{"compound": "hexagonal gallium(III) nitride", "system": "point defect Cr_Ga, charge +1, spin 1, about C3v symmetry, nucleus: Ga with 4 N at 1.94 to 1.95 Å, 5.52 Å from the atom with the most spin, mean of 3 alike", "method": "PBEsol on HSE06 geometries", "remark": "the isotropic part lacks core polarization", "⁶⁹Ga isotropic hyperfine coupling [MHz]": 1.49, "⁶⁹Ga anisotropic hyperfine parameter b (A∥ = a + 2b) [MHz]": 0.13}